Simulation summary

We ran r2SCAN on HSE06 geometries on hafnium-site aluminum next to hafnium-site tungsten in ordered Hf<sub>0.5</sub>Zr<sub>0.5</sub>O<sub>2</sub> [Pc, no. 7] (polar orthorhombic phase, Hf and Zr in alternate (001) planes, charge 0, spin 1/2, about C1 symmetry, nucleus: O with 1 W at 2.04 Å, 2 Zr at 2.15 to 2.34 Å and 1 Hf at 2.31 Å, 2.04 Å from the atom with the most spin) (remark: in a test radical the isotropic part was over 25% off the all-electron value) and found that its isotropic ¹⁷O hyperfine constant A<sub>iso</sub> is -3.91 MHz and its axial component of the ¹⁷O hyperfine tensor, (A∥ − A<sub>iso</sub>)/2 is -4.96 MHz.